NiNb2N4 (C2/c) was studied in r2SCAN, where its formation energy equals -0.67 eV per atom.
Within r2SCAN, AlHf3N5 (C2/m) is found to have a formation energy of -1.78 eV per atom.
Au2Al3Si5 (C2/c) was studied in r2SCAN, where its formation energy equals -0.18 eV per atom.
NbRuWTe6 (P-62c) was studied in r2SCAN+rVV10, where its formation energy equals -0.22 eV per atom.
BiGa3O6 (P63/mmc) was studied in r2SCAN+rVV10, where its formation energy equals -1.65 eV per atom.
Within r2SCAN, Mn2AsTe (I4/mmm) is found to have a formation energy of -0.44 eV per atom.
CrIr2O7 (P21/c) was studied in r2SCAN+rVV10, where its formation energy equals -1.21 eV per atom.
CuMoO3 (R-3m) was studied in r2SCAN+U+rVV10, where its formation energy equals -1.38 eV per atom.
Within r2SCAN+rVV10, Zn2AlO2(AsO4) (Pma2) is found to have a formation energy of -2.02 eV per atom.
Within r2SCAN, TlNiO3 (Pnma) is found to have a formation energy of -0.89 eV per atom.
Sn2(PO4)F (P21/c) was studied in r2SCAN+rVV10, where its formation energy equals -2.09 eV per atom.
Pt3C (C2/m) (no spin) was studied in r2SCAN, where its formation energy equals 0.06 eV per atom.